Computed values

PET-OMat-S (machine-learned potential) run on Co2Pd2Fe (space group I4mm) finished: ΔH_f = 0.0 eV per atom